compound; space group; case; method; remark; result
Ir2V; C2/m, monoclinic; -; DFT-HSE06; -; density of states within about 0.4 eV of the Fermi level 0.631 states/eV per atom
YLu; P-3m1; 4 + 4 superlattice; DFT-r2SCAN; -; density of states within about 0.4 eV of the Fermi level 1.564 states/eV per atom
MnCoN2; P-4m2; 2 + 2 superlattice; DFT (LDA); -; density of states within about 0.4 eV of the Fermi level 0.782 states/eV per atom
AlPtCoTi; Pmma, orthorhombic; -; v2-sregTM; doubtful: the average over energy may be far from the value at the Fermi level itself, and can even change the other way; density of states within about 0.4 eV of the Fermi level 0.743 states/eV per atom
In2ZnCu4Mn; P4/mmm, tetragonal; -; AM05; -; "density of states within about 0.4 eV of the Fermi level 0.367 states/eV per atom; spin polarisation near the Fermi level -23.26 %; largest spin moment on one atom 3.398 μB"
HfZrTa2Ge2; I4mm; -; DFT-r2SCAN; -; density of states within about 0.4 eV of the Fermi level 0.439 states/eV per atom
Ti2GaZn3; R-3m; -; DFT-HSE06; -; "density of states within about 0.4 eV of the Fermi level 0.319 states/eV per atom; spin polarisation near the Fermi level -26.71 %; largest spin moment on one atom 1.156 μB"
Ni3NbTa; P2_1/m, monoclinic; 2/2 SL; DFT (LDA); -; density of states within about 0.4 eV of the Fermi level 0.610 states/eV per atom
IrErGe3; I4mm, tetragonal; -; DFT-PBEsol; -; "density of states within about 0.4 eV of the Fermi level 1.364 states/eV per atom; spin polarisation near the Fermi level -79.19 %; largest spin moment on one atom 2.418 μB"
D023 titanium trialuminide; I4/mmm, tetragonal; -; DFT (LDA); -; density of states within about 0.4 eV of the Fermi level 0.364 states/eV per atom
AgNi2RhMg4; R-3m, rhombohedral; -; BLYP; -; density of states within about 0.4 eV of the Fermi level 0.446 states/eV per atom
MgCdTe2; P4/mmm; -; DFT-HSE06; -; density of states within about 0.4 eV of the Fermi level 0.251 states/eV per atom
Cu2ScZrSi2; P2_1/m, monoclinic; 1/1 SL; TM; -; density of states within about 0.4 eV of the Fermi level 0.463 states/eV per atom
GaHf2B; R3m, rhombohedral; -; DFT-r2SCAN; -; density of states within about 0.4 eV of the Fermi level 0.676 states/eV per atom
TiIr2Cu; P4/mmm; -; MS-PBEl; doubtful: the average over energy may be far from the value at the Fermi level itself, and can even change the other way; density of states within about 0.4 eV of the Fermi level 0.707 states/eV per atom
InCo2S2; I4/mmm, tetragonal; -; PBEsol+SOC; -; "density of states within about 0.4 eV of the Fermi level 0.778 states/eV per atom; largest spin moment on one atom 0.661 μB; largest orbital moment on one atom, in size 0.004 μB"
Al2In2N3P; R3m, rhombohedral; -; DFT-r2SCAN; -; density of states within about 0.4 eV of the Fermi level 0.151 states/eV per atom
Cu2As2SeS; P2_1/c, monoclinic; 2/2 SL; DFT (LDA); -; density of states within about 0.4 eV of the Fermi level 0.128 states/eV per atom
Ga2HgZnNi2; Pmmm, orthorhombic; 1/1 SL; DFT-HSE06; doubtful: the average over energy may be far from the value at the Fermi level itself, and can even change the other way; density of states within about 0.4 eV of the Fermi level 0.277 states/eV per atom
TiHfGe; P4/nmm, tetragonal; -; WC; -; density of states within about 0.4 eV of the Fermi level 0.772 states/eV per atom
Rh2Ca2SiGeN2; P4mm, tetragonal; 1/1 SL; HISS; -; density of states within about 0.4 eV of the Fermi level 0.128 states/eV per atom
Er2B3C2; Cmmm; -; DFT-r2SCAN; -; "density of states within about 0.4 eV of the Fermi level 0.345 states/eV per atom; spin polarisation near the Fermi level -22.80 %; largest spin moment on one atom 2.952 μB"
WVTa4; Pmmm, orthorhombic; 1/1 SL; DFT-HSE06; -; density of states within about 0.4 eV of the Fermi level 0.963 states/eV per atom
MoIr2Ga; P4/mmm; -; LAK; -; density of states within about 0.4 eV of the Fermi level 0.370 states/eV per atom
SrGeN; P4/nmm, tetragonal; -; rSCAN; -; density of states within about 0.4 eV of the Fermi level 0.186 states/eV per atom
Al2MoCrV2Nb2; Pm, monoclinic; 1/1 SL; DFT-r2SCAN; doubtful: the average over energy may be far from the value at the Fermi level itself, and can even change the other way; density of states within about 0.4 eV of the Fermi level 0.929 states/eV per atom
Cu2Pt2IrCo; C2/m, monoclinic; 1/1 SL; DFT-r2SCAN; -; "density of states within about 0.4 eV of the Fermi level 0.696 states/eV per atom; spin polarisation near the Fermi level -37.46 %; largest spin moment on one atom 2.143 μB"
ZrCo2Si2; I4/mmm, tetragonal; -; DFT-r2SCAN; -; density of states within about 0.4 eV of the Fermi level 0.498 states/eV per atom
MgTaPtAu; P4/mmm; 2 + 2 superlattice; WC; -; density of states within about 0.4 eV of the Fermi level 0.549 states/eV per atom
GaAl2Co2; P-3m1, trigonal; -; rMGGAC; -; density of states within about 0.4 eV of the Fermi level 0.742 states/eV per atom
α-AuTi; -; -; DFT-HSE06; -; density of states within about 0.4 eV of the Fermi level 0.385 states/eV per atom
Ta2Pd; I4/mcm; -; DFT-PBEsol; -; density of states within about 0.4 eV of the Fermi level 0.865 states/eV per atom